Relaxed structures from a DFT study of Ir on Al's site at the 1/2⟨110⟩ edge dislocation in Al (Fm-3m)

They can include metastable forms and reference structures, such as a clean host or a free molecule. Learned potentials proposed many of the starting structures, and made any amorphous part.

The defect in the dipole's cell (Al743Ir), relaxed in PBEsol with the first 502 atoms held:
744
Lattice="44.2214 0 0 0.0733 27.8419 2.4589 0 0 9.8355" pbc="T T T"
Al 5.705 1.381 0.748
Al 17.616 1.38 0.744
Al 8.663 1.494 0.717
Al 11.652 1.538 0.703
Al 14.649 1.497 0.713
Al 26.454 0.918 0.82
Al 23.516 1.069 0.798
Al 2.763 1.239 0.775
Al 20.571 1.227 0.774
Al 23.913 7.932 0.781
Al 21.132 8.079 0.795
Al 18.395 8.247 0.841
Al 4.997 8.258 0.827
Al 7.69 8.405 0.917
Al 15.707 8.394 0.939
Al 10.361 8.413 1.019
Al 13.035 8.398 1.031
Al 7.086 3.719 1.524
Al 16.238 3.718 1.517
Al 10.112 3.793 1.476
Al 13.195 3.79 1.47
Al 25.085 3.265 1.61
Al 22.164 3.411 1.589
Al 4.118 3.578 1.564
Al 19.221 3.568 1.561
Al 25.406 10.202 1.598
Al 22.637 10.352 1.61
Al 3.505 10.539 1.625
Al 19.889 10.521 1.634
Al 28.343 17.11 1.567
Al 25.61 17.272 1.602
Al 22.864 17.443 1.628
Al 0.529 17.454 1.637
Al 3.306 17.599 1.646
Al 20.097 17.596 1.641
Al 6.101 17.719 1.649
Al 17.312 17.719 1.646
Al 8.904 17.8 1.65
Al 11.71 17.828 1.65
Al 14.514 17.8 1.649
Al 6.241 10.697 1.658
Al 17.155 10.689 1.668
Al 8.977 10.79 1.696
Al 11.7 10.8 1.716
Al 14.421 10.78 1.704
Al 11.655 6.036 2.095
Al 8.524 6.027 2.199
Al 14.783 6.018 2.173
Al 32.456 19.421 2.204
Al 35.13 19.397 2.23
Al 5.454 5.922 2.335
Al 17.883 5.912 2.322
Al 29.784 19.413 2.287
Al 37.802 19.424 2.337
Al 23.745 5.62 2.411
Al 20.845 5.761 2.386
Al 24.095 12.63 2.425
Al 21.346 12.799 2.448
Al 27.1 19.546 2.389
Al 40.5 19.578 2.42
Al 24.37 19.717 2.442
Al 1.468 26.739 2.443
Al 22.008 26.727 2.445
Al 4.394 26.88 2.424
Al 19.069 26.879 2.423
Al 7.321 27.003 2.404
Al 16.133 27.007 2.401
Al 4.802 12.976 2.467
Al 18.598 12.964 2.473
Al 7.563 13.094 2.491
Al 10.326 13.146 2.512
Al 13.083 13.143 2.515
Al 15.841 13.085 2.497
Al 43.249 19.729 2.456
Al 1.818 19.867 2.466
Al 21.592 19.866 2.459
Al 4.633 19.992 2.464
Al 18.784 19.995 2.46
Al 7.463 20.091 2.46
Al 10.297 20.148 2.455
Al 13.13 20.15 2.454
Al 15.961 20.096 2.456
Al 27.911 26.417 2.5
Al 24.955 26.569 2.469
Al 22.045 1.147 3.245
Al 4.233 1.311 3.221
Al 19.095 1.305 3.219
Al 7.181 1.444 3.191
Al 16.135 1.446 3.186
Al 10.153 1.526 3.166
Al 13.155 1.528 3.164
Al 22.517 8.003 3.244
Al 25.527 14.91 3.235
Al 24.986 0.992 3.268
Al 19.757 8.16 3.271
Al 6.349 8.34 3.325
Al 17.047 8.333 3.343
Al 22.78 15.08 3.26
Al 20.027 15.244 3.281
Al 3.373 15.255 3.282
Al 6.145 15.385 3.292
Al 17.263 15.379 3.293
Al 8.927 15.467 3.3
Al 11.709 15.494 3.305
Al 14.488 15.464 3.302
Al 26.151 21.96 3.344
Al 41.551 21.98 3.324
Al 0.233 22.114 3.297
Al 23.22 22.108 3.301
Al 3.112 22.243 3.283
Al 20.329 22.245 3.282
Al 5.983 22.359 3.272
Al 8.851 22.444 3.263
Al 14.583 22.448 3.261
Al 17.453 22.364 3.269
Al 11.717 22.477 3.258
Al 9.027 8.428 3.433
Al 38.572 21.845 3.403
Al 11.697 8.394 3.499
Al 14.37 8.41 3.452
Al 29.195 21.825 3.464
Al 32.335 21.783 3.596
Al 35.453 21.777 3.557
Al 11.652 3.796 3.923
Al 20.697 3.488 4.035
Al 17.735 3.647 4
Al 5.596 3.651 4.005
Al 8.59 3.769 3.958
Al 14.726 3.768 3.95
Al 29.711 17.058 4.007
Al 26.977 17.185 4.044
Al 23.627 3.337 4.059
Al 24.019 10.274 4.062
Al 21.261 10.434 4.079
Al 4.874 10.62 4.099
Al 18.521 10.609 4.109
Al 15.787 10.747 4.146
Al 7.609 10.757 4.136
Al 24.239 17.359 4.075
Al 43.371 17.377 4.088
Al 1.915 17.529 4.102
Al 21.483 17.522 4.095
Al 4.702 17.663 4.107
Al 18.706 17.662 4.103
Al 7.502 17.765 4.108
Al 10.307 17.821 4.109
Al 13.113 17.821 4.108
Al 15.914 17.766 4.107
Al 39.931 24.183 4.148
Al 24.828 24.307 4.126
Al 42.873 24.327 4.119
Al 1.567 24.467 4.101
Al 21.895 24.46 4.102
Al 4.472 24.598 4.084
Al 18.979 24.6 4.082
Al 7.372 24.71 4.068
Al 16.072 24.715 4.065
Al 10.271 24.779 4.057
Al 13.17 24.782 4.056
Al 10.341 10.801 4.169
Al 13.059 10.794 4.173
Al 30.812 24.04 4.214
Al 33.891 24.019 4.233
Al 27.795 24.149 4.164
Al 36.945 24.056 4.194
Al 10.096 6.039 4.586
Al 13.213 6.032 4.57
Al 6.968 5.985 4.738
Al 16.353 5.978 4.715
Al 31.12 19.407 4.694
Al 33.794 19.418 4.661
Al 36.464 19.389 4.739
Al 19.376 5.836 4.822
Al 3.973 5.853 4.828
Al 28.445 19.463 4.802
Al 39.144 19.496 4.844
Al 11.724 27.094 4.846
Al 25.187 5.554 4.878
Al 22.299 5.689 4.859
Al 25.473 12.552 4.875
Al 22.72 12.714 4.894
Al 3.424 12.899 4.914
Al 19.973 12.884 4.919
Al 6.181 13.042 4.938
Al 17.221 13.032 4.944
Al 25.742 19.634 4.881
Al 41.868 19.656 4.902
Al 0.419 19.799 4.922
Al 22.986 19.793 4.912
Al 3.223 19.931 4.925
Al 20.191 19.933 4.919
Al 6.047 20.046 4.921
Al 17.374 20.05 4.917
Al 8.88 20.126 4.916
Al 14.546 20.129 4.914
Al 11.713 20.156 4.913
Al 26.432 26.49 4.943
Al 23.481 26.648 4.915
Al 44.226 26.667 4.911
Al 2.931 26.811 4.892
Al 20.538 26.804 4.893
Al 5.857 26.946 4.872
Al 17.601 26.947 4.871
Al 8.787 27.05 4.854
Al 14.664 27.054 4.852
Al 8.945 13.128 4.961
Al 14.462 13.121 4.967
Al 11.705 13.151 4.976
Al 29.393 26.355 4.975
Al 8.663 1.494 5.635
Al 11.652 1.538 5.621
Al 14.649 1.497 5.631
Al 26.454 0.919 5.738
Al 23.516 1.069 5.716
Al 2.763 1.239 5.692
Al 20.571 1.227 5.692
Al 5.705 1.381 5.666
Al 17.616 1.38 5.662
Al 23.913 7.932 5.698
Al 21.132 8.079 5.712
Al 4.997 8.258 5.745
Al 26.903 14.833 5.681
Al 24.154 14.994 5.707
Al 1.99 15.178 5.734
Al 21.405 15.164 5.73
Al 4.758 15.325 5.746
Al 18.647 15.317 5.747
Al 1.674 22.179 5.749
Al 21.772 22.178 5.749
Al 4.548 22.304 5.736
Al 18.89 22.308 5.734
Al 7.418 22.407 5.726
Al 16.018 22.412 5.723
Al 10.284 22.468 5.719
Al 13.15 22.47 5.718
Al 18.395 8.247 5.759
Al 7.69 8.405 5.835
Al 7.536 15.433 5.756
Al 15.876 15.428 5.757
Al 10.318 15.488 5.762
Al 13.099 15.486 5.763
Al 27.652 21.885 5.85
Al 40.076 21.911 5.812
Al 24.678 22.036 5.776
Al 43.008 22.048 5.767
Al 10.361 8.413 5.937
Al 13.035 8.397 5.948
Al 15.707 8.394 5.856
Al 37.025 21.797 5.938
Al 30.769 21.792 6.005
Al 33.892 21.778 6.059
Al 7.086 3.719 6.442
Al 16.238 3.718 6.435
Al 10.112 3.792 6.393
Al 13.195 3.789 6.388
Al 25.085 3.265 6.528
Al 22.164 3.411 6.507
Al 4.118 3.578 6.481
Al 19.221 3.568 6.479
Al 25.406 10.202 6.516
Al 22.637 10.352 6.528
Al 3.505 10.539 6.543
Al 28.343 17.11 6.485
Al 25.61 17.272 6.52
Al 22.864 17.443 6.545
Al 20.435 24.532 6.55
Al 5.922 24.658 6.534
Al 17.525 24.662 6.532
Al 8.822 24.752 6.52
Al 11.72 24.79 6.514
Al 14.621 24.756 6.518
Al 19.889 10.521 6.552
Al 6.241 10.697 6.576
Al 17.155 10.689 6.586
Al 8.977 10.79 6.614
Al 11.7 10.8 6.634
Al 14.421 10.78 6.622
Al 0.529 17.454 6.555
Al 3.306 17.599 6.564
Al 20.097 17.596 6.559
Al 6.101 17.719 6.567
Al 17.312 17.719 6.564
Al 8.904 17.8 6.567
Al 11.71 17.828 6.567
Al 14.514 17.8 6.566
Al 29.296 24.082 6.648
Al 38.444 24.113 6.628
Al 26.307 24.227 6.601
Al 41.407 24.255 6.591
Al 0.112 24.398 6.568
Al 23.359 24.385 6.572
Al 3.02 24.534 6.551
Al 32.348 24.023 6.691
Al 35.428 24.026 6.677
Al 11.655 6.036 7.013
Al 8.525 6.027 7.116
Al 14.782 6.018 7.09
Al 32.456 19.421 7.122
Al 35.13 19.397 7.148
Al 17.883 5.912 7.24
Al 29.784 19.413 7.205
Al 23.745 5.62 7.328
Al 20.845 5.761 7.304
Al 5.454 5.922 7.253
Al 24.095 12.63 7.343
Al 37.801 19.424 7.254
Al 27.1 19.546 7.307
Al 40.499 19.578 7.338
Al 4.394 26.88 7.342
Al 19.069 26.879 7.341
Al 7.321 27.003 7.321
Al 16.133 27.007 7.319
Al 10.255 27.081 7.307
Al 13.195 27.084 7.307
Al 21.346 12.799 7.365
Al 4.802 12.976 7.385
Al 18.598 12.964 7.391
Al 7.563 13.094 7.408
Al 10.326 13.146 7.43
Al 13.083 13.143 7.433
Al 15.841 13.085 7.415
Al 24.37 19.717 7.36
Al 43.249 19.729 7.374
Al 1.818 19.867 7.383
Al 21.592 19.866 7.376
Al 4.633 19.992 7.382
Al 18.784 19.995 7.377
Al 7.463 20.091 7.377
Al 10.297 20.148 7.373
Al 13.13 20.15 7.372
Al 15.961 20.096 7.374
Al 27.911 26.417 7.418
Al 24.955 26.569 7.387
Al 1.468 26.739 7.361
Al 22.008 26.727 7.363
Al 4.233 1.311 8.139
Al 19.095 1.305 8.136
Al 7.181 1.444 8.108
Al 16.135 1.446 8.104
Al 10.153 1.526 8.083
Al 13.154 1.528 8.081
Al 24.986 0.992 8.185
Al 22.045 1.147 8.163
Al 22.518 8.003 8.161
Al 19.757 8.159 8.188
Al 6.349 8.34 8.242
Al 25.527 14.91 8.153
Al 22.78 15.08 8.178
Al 20.027 15.244 8.198
Al 3.373 15.255 8.199
Al 6.145 15.385 8.21
Al 17.263 15.379 8.211
Al 8.927 15.467 8.218
Al 11.709 15.494 8.223
Al 14.488 15.464 8.22
Al 41.551 21.98 8.242
Al 0.233 22.114 8.215
Al 23.22 22.108 8.219
Al 3.112 22.243 8.201
Al 20.329 22.245 8.2
Al 5.983 22.359 8.19
Al 8.851 22.444 8.18
Al 14.583 22.448 8.178
Al 17.453 22.364 8.187
Al 11.717 22.477 8.176
Al 17.047 8.334 8.26
Al 38.571 21.845 8.321
Al 26.151 21.96 8.262
Al 9.026 8.428 8.35
Al 11.697 8.394 8.416
Al 14.37 8.41 8.369
Al 29.195 21.825 8.382
Al 32.335 21.783 8.514
Al 35.454 21.777 8.475
Al 11.652 3.796 8.841
Al 17.735 3.647 8.917
Al 5.597 3.651 8.922
Al 8.59 3.769 8.875
Al 14.726 3.768 8.867
Al 29.711 17.058 8.924
Al 23.627 3.337 8.976
Al 20.697 3.488 8.953
Al 24.019 10.274 8.979
Al 21.261 10.434 8.996
Al 4.874 10.62 9.017
Al 18.522 10.609 9.026
Al 26.977 17.185 8.961
Al 24.239 17.359 8.993
Al 43.371 17.377 9.005
Al 1.915 17.529 9.019
Al 21.483 17.522 9.012
Al 4.702 17.663 9.024
Al 18.706 17.662 9.021
Al 7.502 17.765 9.025
Al 10.307 17.821 9.026
Al 13.113 17.821 9.025
Al 15.914 17.766 9.024
Al 24.828 24.307 9.044
Al 42.874 24.327 9.037
Al 1.567 24.467 9.018
Al 21.895 24.46 9.019
Al 4.472 24.598 9.001
Al 18.979 24.6 8.999
Al 7.372 24.71 8.985
Al 16.072 24.715 8.983
Al 10.271 24.779 8.975
Al 13.17 24.782 8.974
Al 15.787 10.747 9.063
Al 7.609 10.757 9.053
Al 10.341 10.801 9.086
Al 13.059 10.794 9.09
Al 30.812 24.04 9.132
Al 27.795 24.149 9.081
Al 36.945 24.057 9.111
Al 39.931 24.182 9.066
Al 33.891 24.019 9.151
Al 10.095 6.039 9.503
Al 13.213 6.032 9.488
Al 16.352 5.978 9.631
Al 31.12 19.407 9.612
Al 33.794 19.418 9.578
Al 19.376 5.836 9.739
Al 3.973 5.853 9.745
Al 6.968 5.985 9.654
Al 36.464 19.389 9.656
Al 28.445 19.463 9.719
Al 25.187 5.554 9.795
Al 22.299 5.689 9.777
Al 25.473 12.552 9.792
Al 22.72 12.714 9.812
Al 3.424 12.899 9.832
Al 19.973 12.884 9.837
Al 39.145 19.496 9.761
Al 25.742 19.634 9.798
Al 41.868 19.656 9.819
Al 0.419 19.799 9.839
Al 22.986 19.793 9.829
Al 3.223 19.932 9.842
Al 20.191 19.933 9.836
Al 6.047 20.046 9.838
Al 17.374 20.05 9.834
Al 8.88 20.126 9.833
Al 14.546 20.129 9.831
Al 11.713 20.156 9.83
Al 23.481 26.648 9.833
Al 44.226 26.667 9.828
Al 2.931 26.811 9.81
Al 20.538 26.804 9.81
Al 5.857 26.946 9.79
Al 17.601 26.948 9.788
Al 8.787 27.05 9.771
Al 11.724 27.094 9.764
Al 14.664 27.054 9.77
Al 6.181 13.042 9.855
Al 17.221 13.032 9.861
Al 8.945 13.128 9.878
Al 14.462 13.122 9.884
Al 11.705 13.151 9.893
Al 29.393 26.355 9.893
Al 26.432 26.49 9.86
Al 26.903 14.833 10.599
Al 24.154 14.994 10.624
Al 21.405 15.164 10.648
Al 7.418 22.407 10.643
Al 16.018 22.412 10.64
Al 10.284 22.468 10.636
Al 13.15 22.47 10.635
Al 1.99 15.178 10.651
Al 4.758 15.325 10.664
Al 18.647 15.317 10.664
Al 7.536 15.433 10.673
Al 15.876 15.428 10.674
Al 10.318 15.488 10.68
Al 13.099 15.486 10.681
Al 40.076 21.911 10.729
Al 24.677 22.036 10.693
Al 43.008 22.048 10.684
Al 1.674 22.179 10.666
Al 21.772 22.178 10.667
Al 4.548 22.304 10.654
Al 18.89 22.308 10.651
Al 27.652 21.885 10.767
Al 30.769 21.792 10.922
Al 37.025 21.797 10.855
Al 33.892 21.778 10.976
Al 17.525 24.662 11.449
Al 8.822 24.751 11.437
Al 11.72 24.79 11.431
Al 14.621 24.756 11.435
Al 38.444 24.113 11.545
Al 26.307 24.227 11.519
Al 41.407 24.255 11.508
Al 0.112 24.398 11.485
Al 23.359 24.385 11.489
Al 3.02 24.534 11.468
Al 20.435 24.532 11.468
Al 5.922 24.658 11.452
Al 32.348 24.023 11.608
Al 35.428 24.026 11.594
Al 29.296 24.082 11.565
Al 10.255 27.081 12.225
Al 13.195 27.084 12.224
Al 29.396 0.799 0.84
Al 38.192 0.835 0.838
Al 41.12 0.96 0.816
Al 44.048 1.098 0.795
Al 29.561 7.707 0.782
Al 32.418 7.669 0.8
Al 35.255 7.67 0.845
Al 38.007 7.729 0.837
Al 26.73 7.804 0.783
Al 40.838 7.841 0.787
Al 43.677 7.963 0.771
Al 2.248 8.104 0.788
Al 32.334 0.736 0.854
Al 35.274 0.75 0.852
Al 31.078 17.028 1.534
Al 33.796 17.014 1.527
Al 33.802 3.035 1.646
Al 27.996 3.139 1.628
Al 30.904 3.06 1.639
Al 36.695 3.118 1.646
Al 39.59 3.181 1.625
Al 42.493 3.305 1.603
Al 1.186 3.435 1.588
Al 30.995 10.005 1.591
Al 33.778 9.999 1.581
Al 36.603 9.96 1.629
Al 28.197 10.079 1.595
Al 39.421 10.12 1.585
Al 42.195 10.229 1.595
Al 0.748 10.376 1.606
Al 36.522 17.031 1.553
Al 39.258 17.135 1.589
Al 41.995 17.296 1.618
Al 29.505 5.393 2.432
Al 32.4 5.361 2.447
Al 26.63 5.493 2.426
Al 40.93 5.541 2.428
Al 43.835 5.652 2.404
Al 2.508 5.785 2.388
Al 32.407 12.324 2.399
Al 35.192 12.291 2.4
Al 29.63 12.372 2.403
Al 37.963 12.354 2.408
Al 26.856 12.48 2.41
Al 40.741 12.503 2.418
Al 43.507 12.652 2.429
Al 2.046 12.818 2.445
Al 35.268 5.413 2.461
Al 38.054 5.479 2.455
Al 30.882 26.311 2.529
Al 33.881 26.284 2.537
Al 36.864 26.335 2.52
Al 39.816 26.456 2.49
Al 42.757 26.596 2.462
Al 1.296 1.167 3.244
Al 30.976 7.679 3.244
Al 33.869 7.663 3.245
Al 28.145 7.753 3.241
Al 39.391 7.778 3.238
Al 25.319 7.866 3.239
Al 42.273 7.899 3.234
Al 0.856 8.033 3.238
Al 31.042 14.686 3.192
Al 33.802 14.658 3.183
Al 36.558 14.669 3.202
Al 28.281 14.767 3.212
Al 39.316 14.783 3.223
Al 42.076 14.934 3.249
Al 33.808 0.731 3.313
Al 30.862 0.753 3.304
Al 36.735 0.805 3.302
Al 27.924 0.852 3.29
Al 39.654 0.893 3.284
Al 42.588 1.023 3.26
Ir 36.629 7.691 3.253
Al 3.629 8.178 3.261
Al 0.611 15.098 3.267
Al 2.648 3.507 4.036
Al 35.235 9.939 4.031
Al 32.427 9.975 4.043
Al 37.973 10.002 4.032
Al 40.772 10.148 4.046
Al 32.44 17.014 3.986
Al 35.159 17.013 3.994
Al 37.888 17.069 4.028
Al 32.352 3.033 4.098
Al 29.453 3.093 4.092
Al 35.255 3.084 4.098
Al 26.542 3.2 4.079
Al 38.139 3.16 4.088
Al 41.046 3.233 4.068
Al 43.946 3.369 4.053
Al 29.601 10.039 4.056
Al 26.802 10.137 4.054
Al 43.58 10.303 4.062
Al 2.126 10.457 4.073
Al 40.623 17.21 4.065
Al 36.579 12.31 4.85
Al 33.777 5.33 4.908
Al 28.067 5.441 4.89
Al 30.936 5.365 4.899
Al 36.663 5.442 4.861
Al 39.556 5.459 4.895
Al 42.4 5.592 4.875
Al 1.059 5.72 4.857
Al 31.018 12.337 4.859
Al 33.799 12.315 4.852
Al 28.241 12.422 4.864
Al 39.357 12.439 4.867
Al 42.128 12.572 4.881
Al 0.669 12.737 4.895
Al 41.288 26.526 4.934
Al 32.38 26.287 4.994
Al 35.381 26.298 4.991
Al 38.34 26.388 4.965
Al 35.252 7.677 5.649
Al 38.01 7.736 5.641
Al 32.423 14.662 5.641
Al 35.181 14.663 5.647
Al 38.197 0.831 5.747
Al 41.122 0.956 5.73
Al 44.05 1.096 5.712
Al 29.561 7.712 5.706
Al 32.417 7.659 5.694
Al 26.73 7.805 5.698
Al 40.841 7.832 5.682
Al 43.677 7.967 5.696
Al 2.248 8.105 5.703
Al 29.664 14.715 5.658
Al 37.936 14.725 5.669
Al 40.697 14.849 5.694
Al 43.451 15.012 5.717
Al 32.334 0.732 5.768
Al 35.271 0.747 5.763
Al 29.395 0.797 5.758
Al 33.797 17.008 6.444
Al 27.998 3.141 6.544
Al 39.592 3.175 6.542
Al 42.494 3.299 6.522
Al 1.183 3.437 6.503
Al 31.012 9.999 6.502
Al 33.826 9.975 6.492
Al 36.604 10.029 6.549
Al 28.197 10.083 6.514
Al 39.379 10.095 6.492
Al 42.18 10.223 6.505
Al 0.748 10.381 6.524
Al 31.077 17.028 6.451
Al 36.522 17.027 6.469
Al 39.256 17.13 6.505
Al 41.995 17.295 6.536
Al 33.803 3.033 6.564
Al 30.904 3.054 6.556
Al 36.695 3.081 6.551
Al 35.235 5.375 7.323
Al 38.092 5.441 7.315
Al 26.626 5.492 7.342
Al 40.966 5.529 7.346
Al 43.837 5.654 7.325
Al 2.511 5.785 7.304
Al 32.408 12.316 7.314
Al 35.187 12.328 7.313
Al 29.629 12.37 7.321
Al 37.969 12.387 7.32
Al 26.857 12.48 7.329
Al 40.743 12.498 7.333
Al 43.51 12.651 7.347
Al 32.368 5.346 7.367
Al 29.502 5.395 7.354
Al 2.046 12.818 7.363
Al 30.882 26.31 7.447
Al 36.864 26.334 7.436
Al 39.82 26.452 7.406
Al 42.758 26.596 7.38
Al 33.879 26.279 7.454
Al 31.044 14.682 8.107
Al 33.799 14.663 8.1
Al 36.557 14.686 8.119
Al 28.283 14.765 8.128
Al 39.318 14.786 8.14
Al 33.802 0.727 8.231
Al 30.866 0.757 8.224
Al 36.735 0.785 8.219
Al 27.927 0.854 8.208
Al 39.66 0.889 8.203
Al 42.583 1.027 8.181
Al 1.292 1.169 8.162
Al 30.971 7.68 8.164
Al 33.805 7.66 8.166
Al 36.631 7.698 8.159
Al 28.138 7.752 8.16
Al 39.456 7.782 8.154
Al 25.318 7.866 8.156
Al 42.28 7.9 8.151
Al 0.863 8.033 8.155
Al 3.63 8.178 8.179
Al 42.073 14.93 8.165
Al 0.608 15.096 8.184
Al 32.438 17.018 8.903
Al 35.158 17.011 8.912
Al 37.889 17.068 8.947
Al 32.354 3.041 9.02
Al 35.247 3.049 9.019
Al 29.451 3.095 9.01
Al 38.145 3.123 9.007
Al 26.542 3.199 8.995
Al 41.04 3.242 8.991
Al 43.948 3.372 8.971
Al 2.647 3.506 8.953
Al 29.596 10.038 8.969
Al 32.396 9.989 8.961
Al 35.204 9.978 9
Al 38 10.039 9.001
Al 26.799 10.137 8.974
Al 40.8 10.165 8.963
Al 43.585 10.303 8.975
Al 2.13 10.458 8.992
Al 40.625 17.213 8.981
Al 28.065 5.437 9.806
Al 30.953 5.37 9.825
Al 33.83 5.356 9.838
Al 36.663 5.376 9.769
Al 39.497 5.484 9.822
Al 42.382 5.596 9.799
Al 1.061 5.718 9.774
Al 31.018 12.342 9.775
Al 33.799 12.318 9.769
Al 36.577 12.348 9.781
Al 28.241 12.42 9.784
Al 39.354 12.439 9.784
Al 42.126 12.576 9.799
Al 0.667 12.735 9.814
Al 32.378 26.285 9.912
Al 35.378 26.3 9.908
Al 38.343 26.39 9.881
Al 41.29 26.523 9.851
Al 29.663 14.717 10.577
Al 32.422 14.665 10.562
Al 35.178 14.668 10.57
Al 37.938 14.729 10.592
Al 40.697 14.853 10.614
Al 43.452 15.014 10.635
